Calculated properties

At the PBE level, InPb [Pm-3m, No. 221] (remark: without LO-TO splitting) shows a highest optical phonon frequency at Γ of 73 cm^-1.